Calculated properties

| Crystal | Space group | System | Method | Theoretical smallest direct gap [eV] |
|---|---|---|---|---|
| Mo$_{2}$S$_{2}$SeTe | Cm, #8 | isolated sheet, 2-layer-thick film | PBE+D3(BJ) | 0.636 |